Calculated properties

Calculations on B2 PdCu in Pm-3m with OFR2 yield a theoretical density of 10.85 g/cc and an electronic density of states at the Fermi level N(E<sub>F</sub>) of 0.70 per eV per atom.
Calculations on LaSc<sub>2</sub>NbS<sub>6</sub> in P2<sub>1</sub>/c, no. 14 with r2SCAN+rVV10 yield a theoretical density of 4.00 g/cc, a decomposition energy (negative if stable) of 57 meV/atom and a cohesive energy of 5.85 eV/atom.
Calculations on In<sub>2</sub>UO<sub>6</sub> in Pbcn, no. 60 with r2SCAN+rVV10 yield a theoretical density of 7.90 g/cc and a cohesive energy of 5.65 eV/atom.
With DFT-r2SCAN, we obtain for LiMnTe<sub>2</sub> in Pnnm, no. 58 a theoretical density of 5.44 g/cc, a decomposition energy (negative if stable) of 26 meV/atom, a cohesive energy of 3.06 eV/atom and an electronic density of states at the Fermi level N(E<sub>F</sub>) of 0.18 per eV per atom.
With r2SCAN+rVV10, we obtain for HoGaBr6 in C2/m a theoretical density of 4.44 g/cc and a decomposition energy (negative if stable) of 8 meV/atom.
With r2SCAN+rVV10, we obtain for LiCuIn<sub>2</sub>Te<sub>4</sub> in I-4, no. 82 a theoretical density of 5.42 g/cc, a decomposition energy (negative if stable) of 6 meV/atom and a cohesive energy of 3.17 eV/atom.
Calculations on Li<sub>2</sub>MgO<sub>2</sub> in I4<sub>1</sub>/acd, no. 142 (treated as non-magnetic) with r2SCAN+U yield a theoretical density of 2.35 g/cc.
Calculations on RbCuCoF<sub>6</sub> in P1, no. 1 with r2SCAN+U yield a theoretical density of 3.99 g/cc and a decomposition energy (negative if stable) of 4 meV/atom.